First-principles data

## crystalline Al(acac)3, molecular crystal, space group P21/c, 12 formula units per primitive cell
PBE0-D4//rev-vdW-DF2 results
remark: the same calculation in rev-vdW-DF2 missed its lab check on differences between like compounds
magnitude of the static lattice energy (vibrations neglected): 126.6 kJ/mol
approximate solid-to-gas enthalpy change at 298 K (static energy change − 2RT): 121.6 kJ/mol
van der Waals (D4) contribution to the static-lattice sublimation energy: 136.5 kJ/mol

## homogeneous gas-phase protolytic reaction between SnCl₄ and CH₃SH producing Sn(CH₃S)Cl₃ and HCl
ωB97X-D3(BJ) results
r(Sn–Cl) of the reacting bond in the first reactant: 2.28 Å
MBO of the reacting Sn–Cl bond in reactant 1: 1.04
Hirshfeld stockholder charge of the first reactant's tin atom: 0.56 e
length of the hydrogen–sulfur bond that reacts in the second reactant: 1.34 Å
Mayer bond order (MBO) of the reactive H–S bond in the second reactant: 0.98

## InF3(01-12), ligand transfer F* + AlCl(CH3)2 → CH3* + AlFCl(CH3), which hands CH3 to a top In atom (originally bonded to 6 F; already with 2 CH3 in place of as many F), 1.17 nm² cell
r²SCAN+rVV10 results
remark: other bonds change too
r(C-In) at the TS, bond formed: 2.17 Å
r(Al-F) at the TS, bond formed: 1.71 Å
interatomic Al-C distance in the activated complex (bond cleaved by the reaction): 2.88 Å
F-In interatomic distance at the saddle point, shorter of two bonds the reaction breaks: 2.29 Å
r‡(F-In), longer of two cleaved bonds: 3.67 Å
minimum possible magnitude of the TS imaginary frequency: 60 cm^-1

## amorphous In-Ga-Zn oxide (In:Ga:Zn = 1:2:1), O atom (bonded to 2 In, 1 Ga and 1 Zn; to 1 In, 1 Ga and 1 Zn without the defect; 3.73 Å from the defect) at interstitial H (charge -1; as a hydroxyl; nearest metals In at 2.5 Å, Zn at 2.6 Å, In at 2.7 Å, In at 2.7 Å and Zn at 2.8 Å)
DFT (r2SCAN) results
remark: such values missed their lab check; a learned potential made the glass; it may ionize in a larger cell; metals trap two of the electrons, and in HSE06 such forms are almost never as stable as charge +1; includes a lasting rearrangement of the glass
¹⁷O quadrupolar coupling constant C_Q: 3.57 MHz
asymmetry parameter η of the electric field gradient tensor: 0.83

## gaseous Hacac, name: acetylacetone (enol)
binary-encounter-Bethe (BEB) theory on G0W0 levels//ωB97X-D3(BJ) results
remark: not checked against measurements
10 eV total electron ionisation (EI) cross-section: 0.108 Å²
12 eV total electron ionisation (EI) cross-section: 0.556 Å²
15 eV total electron ionisation (EI) cross-section: 1.58 Å²
20 eV total electron ionisation (EI) cross-section: 4.75 Å²
30 eV total electron ionisation (EI) cross-section: 9.80 Å²
50 eV total electron ionisation (EI) cross-section: 14.4 Å²

## bare Pt(111) surface, ordered monolayer of the thiol C12H23F3S (R-SH → RS* + ½ H2, R = 12,12,12-trifluorododecyl), 5 molecules per nm², 1 per cell
BEEF-vdW on rev-vdW-DF2 geometries results
remark: not checked against measurements
average reaction energy per adsorbate (uncoated surface and gas as reference, negative = favourable): -1.61 eV
work function Φ of the uncoated substrate: 5.92 eV

## TiO2 (I41/amd), anatase structure, in tension along [001], other stresses relaxed
DFT (r2SCAN) results
ΔV/V0 at 1% tensile strain: 0.4 %
ΔV/V0 at 2.5% tensile strain: 1.0 %
ΔV/V0 at 5% tensile strain: 1.9 %
ΔV/V0 at 7.5% tensile strain: 2.7 %
ΔV/V0 at 10% tensile strain: 3.5 %
ΔV/V0 at 12.5% tensile strain: 4.3 %

## hafnon (hafnium orthosilicate), pair made of a substitutional F impurity at the O site and a substitutional Ti impurity at the Hf site, charge -1, spin 1, about Cs symmetry, nucleus: Si with 4 O at 1.61 to 1.64 Å, 3.61 Å from the atom with the most spin
DD-PBE0 on HSE06 geometries results
remark: the isotropic part lacks core polarization
Fermi-contact hyperfine coupling a for silicon-29: -2.16 MHz
²⁹Si dipolar hyperfine coupling T (A∥ = a_iso + 2T): -0.32 MHz

## cleavage of SiH₃N(CH₃)₂* into SiH₂N(CH₃)₂* + H* on a tetragonal MoSi₂(112) slab terminated by Si and pre-covered by 8.1 CO per nm², 1.24 nm² cell
rev-vdW-DF2 results
remark: this method missed its lab check on clean surfaces' barriers; the layer has a lower arrangement that the search missed; the surface itself rearranges; counts from the reactant's rearranged layer; the top may be too high, as its layer is in a higher form than the reactant's; may include a further rebuilding of the surface; only an estimate, as no saddle converged
apparent activation barrier, referenced to the gas-phase reactant: 0.67 eV

## AlN, layered hexagonal, buckling suppressed by constraint, cation-site dopants Sr (12.5%) and Hf (12.5%), stress-free, one quasi-random Al36Sr6Hf6N48 cell
r²SCAN+rVV10 results
remark: not checked against measurements
lattice constant a: 3.512 Å
lattice constant c: 4.291 Å

## fourth transition state in the aqueous cleavage of the Si-O bond of SiF3-OAl(OH)2(H2O) (a cluster model of a silicate of Al) by F⁻, 3 further explicit waters, etchant at 1 mol/L, associative path; at this point: H transfer
B3LYP-D4/C-PCM results
interatomic distance r(Si-O) for the bond to the departing group: 1.852 Å
imaginary frequency magnitude: 584 cm^-1

## CHCHCCH + O → CHCCHC + OH reaction with all species adsorbed on Rh(100)
RPBE//rev-vdW-DF2 results
reaction barrier referenced to the separately adsorbed reactants: 1.20 eV